Q: What does DFT (LDA) give for the (10-10) surface of Co3Si2 (space group P-3m1) (9.7 Å film) (remark: doubtful: it includes the strain energy of another functional's geometry)?
A: The E_surf is 3.62 J m-2.

Q: What does DFT (PBEsol) give for the PtHfSi₂(010) surface (space group Pmn2₁) (5.7-Å-thick slab) (remark: doubtful)?
A: The near-Fermi-level density of states (DOS, window half-width ≈ 0.2 eV) is 0.429 states/eV per atom.

Task: estimate the AM05 result for a neutral Ag interstitial in Au5AgSi (space group P4/mmm) (28-atom cell, from the pure elements) (remark: doubtful: it includes the strain energy of another functional's geometry).
Answer: E_form 0.38 eV

Q: What does DFT (r2SCAN) give for Sc4Ge2N (space group I4/mmm)?
A: The theoretical energy gap is 0.00 eV.

Task: estimate the DFT (LDA) result for GaIn₃Te₃Se (space group Pm) (remark: doubtful: it includes the strain energy of another functional's geometry).
Answer: E_f -0.31 eV/atom

Q: What does PBEsol+DMFT give for a neutral C interstitial in VNi2Si3 (space group P-4m2) (24-atom cell)?
A: The largest paramagnetic-state d-shell local moment at long times is 0.543 Bohr magnetons and the max. d-shell μ_inst is 1.973 Bohr magnetons.

Q: What does DFT (r2SCAN) give for Ir₂Zr₂La (space group I4/mmm)?
A: The atomic volume is 22.8 A^3/atom.

Q: What does DFT (r2SCAN) give for Ba2Pt3AuGa4 (space group P-4m2)?
A: The unit-cell parameter a is 4.566 Å and the c-axis length is 10.29 Å.

Task: estimate the vdW-DF3-opt1 result for Zn₃CdSe₂Te₂ (space group R3m).
Answer: hole eff. mass (directional harmonic avg.) 0.150 m₀

Q: What does hybrid DFT (HSE06) give for the InSb₃Se₆(010) surface (space group P2₁/m) (4.1-Å-thick slab)?
A: The theoretical energy gap is 1.89 eV.

Q: What does WC give for ZrFeOs2B2 (space group Cmmm)?
A: The near-Fermi-level density of states (DOS, window half-width ≈ 0.4 eV) is 0.704 states/eV per atom, the degree of spin polarisation around E_F is -19.98 % and the largest single-site spin moment (m_max) is 1.277 Bohr magnetons.

Task: estimate the hybrid DFT (HSE06) result for a (112̄0)-oriented slab of Cu₂AgRu (~8 Å thick).
Answer: near-Fermi-level density of states (DOS, window half-width ≈ 0.2 eV) 0.340 states/eV per atom and degree of spin polarisation around E_F -16.48 %

Task: estimate the DFT (r2SCAN) result for ScYSi (space group I4/mmm).
Answer: atomic volume 22.9 A^3/atom

Task: estimate the HISS result for the CrWB₂(110) surface (space group I4₁md) (6.4-Å-thick slab).
Answer: near-Fermi-level density of states (DOS, window half-width ≈ 0.4 eV) 0.301 states/eV per atom

Q: What does vdW-DF3-opt1 give for the GaTi₄GeN₂(112̄0) surface (space group P6̄m2) (6.0-Å-thick slab)?
A: The vacuum work function is 3.78 eV.

Task: estimate the DFT (r2SCAN) result for the RhLa₂As₂(101̄0) surface (space group P6₃/mmc) (11.0-Å-thick slab).
Answer: E_surf 1.26 J m-2

When USi2 (phase not stated) is measured, the work function is 3 eV (thermionic emission).
Q: What does BEEF-vdW give for the USi₂(100) surface (space group I4₁/amd) (7.7-Å-thick slab)?
A: The vacuum work function is 4.01 eV.

Q: What does DFT (LDA) give for the Y₃AsS₂(112̄0) surface (space group P3̄m1) (3.9-Å-thick slab) (remark: doubtful)?
A: The near-Fermi-level density of states (DOS, window half-width ≈ 0.2 eV) is 0.739 states/eV per atom.

Q: What does PBEsol+DMFT give for a neutral O vacancy (4-fold site) in SrNi2As2O8 (space group R-3) (52-atom cell)?
A: The largest paramagnetic-state d-shell local moment at long times is 1.878 Bohr magnetons and the max. d-shell μ_inst is 1.912 Bohr magnetons.

Q: What does hybrid DFT (HSE06) give for a (100)-oriented slab of Al₂CaTe₄ (thickness t ≈ 12 Å (ordered-cell indices))?
A: The electron affinity is 3.67 eV.

Task: estimate the AM05 result for the BiInCsH(112̄0) surface (space group P3m1) (9.5-Å-thick slab).
Answer: electron affinity 2.33 eV

Task: estimate the rev-vdW-DF2 result for the SnIr₂LaSb(100) surface (space group P4/nmm) (8.8-Å-thick slab).
Answer: near-Fermi-level density of states (DOS, window half-width ≈ 0.2 eV) 0.648 states/eV per atom

Q: What does DFT (PBEsol) give for the NiHf₂Si₂(010) surface (space group C2/m) (5.8-Å-thick slab)?
A: The near-Fermi-level density of states (DOS, window half-width ≈ 0.2 eV) is 0.847 states/eV per atom.

Task: estimate the hybrid DFT (HSE06) result for a Sr-on-La substitution in orthorhombic CuLa₂O₄ (1 out of 8) (remark: doubtful: a missing or small moment may come from starting with too little spin, or none).
Answer: near-Fermi-level density of states (DOS, window half-width ≈ 0.4 eV) 0.109 states/eV per atom